{"compound": "monoclinic ordered Si0.5Ge2.5P4", "space_group": "Pm", "method": "PBE", "density [g/cm³]": 3.252, "mean distance to the nearest neighbour [Å]": 2.329, "lattice constant a [Å]": 9.882, "lattice constant b [Å]": 3.801, "lattice constant c [Å]": 9.956, "β of the conventional cell [°]": 119.3}
{"compound": "trigonal In2GaSb3", "space_group": "P3m1", "method": "PBE", "density [g/cm³]": 5.353, "mean distance to the nearest neighbour [Å]": 2.782, "lattice constant a [Å]": 4.596, "lattice constant c [Å]": 11.27, "mean distance from the Sb site to its 4 nearest neighbours [Å]": 2.817}